DFT results

HSE06 hybrid DFT gives Ta3MoSi2C2 (P3m1) a calculated band-gap energy of 0.0 eV.
HSE06 hybrid DFT predicts that hexagonal BaBr2 (P-62m) (uniaxial ε_[1-100] = +3%, ε⊥ = 0) has a calculated band-gap energy of 4.9 eV.